DFT results

WTa3O8 (space group Cmmm) | MACE-MPA-0 (machine-learned potential) (remark: doubtful: it relaxed to a cell whose proportions differ from the given one's by over 8%) | volume 12 Å^3/atom
PbGeSi14 (space group P-42m, #111), (100) biaxial strain, ε = +1% | PET-MAD-S 1.6 (machine-learned potential) | volume 22 Å^3/atom